{"formula": "V5Ni4P4 (vanadium nickel phosphide)", "sg": "I4/m", "xc": "r2SCAN meta-GGA", "stiffness matrix element C16 [GPa]": -4.4}
{"formula": "ScNi2In", "sg": "Fm-3m", "xc": "r2SCAN meta-GGA", "per-atom electron population of the occupied Sc(3d) states": 1.9, "occupied Sc 3d band center relative to the Fermi level [eV]": -2.30, "per-atom electron population of the occupied Ni(3d) states": 8.9, "occupied Ni 3d band center relative to the Fermi level [eV]": -1.82, "per-atom electron population of the occupied In(5s) states": 1.2, "occupied In 5s band center relative to the Fermi level [eV]": -6.60}